We ran r2SCAN+D3(BJ) on Bi2OSe2 (C2/m, #12) (lattice parameters set to Bi2OS2 values) and found that its lowest optical phonon frequency at Γ (imaginary shown as negative) is 40.12 cm⁻¹.
When Zr2Cd (I4/mmm) is calculated with DFT-LDA, the lowest optical phonon frequency at Γ (imaginary shown as negative) is 101.4 cm⁻¹.